Calculated properties

Within DFT-LDA, Se4TiZr (#166) (10 GPa) is found to have a density of states within about 0.4 eV of the Fermi level of 0.518 states/eV per atom.
Ca3LaPb8 (#115) was studied in PBE+D3, where its density of states within about 0.4 eV of the Fermi level equals 0.584 states/eV per atom.
Within DFT (PBEsol), N6Nb5Zr (#155) (3 GPa) is found to have a density of states within about 0.4 eV of the Fermi level of 0.278 states/eV per atom.
Within DFT (PBE), Pd7PtSi4 (#25) is found to have a density of states within about 0.4 eV of the Fermi level of 0.402 states/eV per atom.
Within DFT-LDA, S6SeSn2Ta2Te (#156) is found to have a density of states within about 0.4 eV of the Fermi level of 0.363 states/eV per atom.
Within DFT (PBEsol), Mg2Pt (#180) is found to have a density of states within about 0.4 eV of the Fermi level of 0.348 states/eV per atom.
Within DFT (PBEsol), Nb2PdPtSi2 (#31) (+3% biaxial strain parallel to (001), zero out-of-plane strain) is found to have a density of states within about 0.4 eV of the Fermi level of 0.587 states/eV per atom, an energy relative to the unstrained cell of 37.83 meV/atom and a mean in-plane stress, positive in tension of 12.85 GPa.
Within DFT (r2SCAN), Li7Pb2 (#65) (uniaxial strain ∥ [100]: -0.75%) is found to have a density of states within about 0.4 eV of the Fermi level of 0.163 states/eV per atom.
MoS8V2W (#187) ((0001) biaxial strain, ε = -1.5%) was studied in rev-vdW-DF2, where its density of states within about 0.4 eV of the Fermi level equals 0.350 states/eV per atom, its spin polarisation near the Fermi level equals -10.66 %, its largest spin moment on one atom equals 0.531 μB, its energy relative to the unstrained cell equals 6.631 meV/atom and its mean in-plane stress, positive in tension equals -3.899 GPa.
Within r2SCAN+rVV10, CoNi7Si4 (#164) is found to have a density of states within about 0.4 eV of the Fermi level of 0.557 states/eV per atom.
Ba2LaCu3O7 (Pmmm) (+1% biaxial strain in the (001) plane) was studied in DFT (r2SCAN), where its density of states within about 0.4 eV of the Fermi level equals 0.365 states/eV per atom and its mean in-plane stress, positive in tension equals 2.629 GPa.
Within DFT-LDA, V6CN5 (P2/m) (+1% biaxial strain in the (001) plane) is found to have a density of states within about 0.4 eV of the Fermi level of 0.806 states/eV per atom.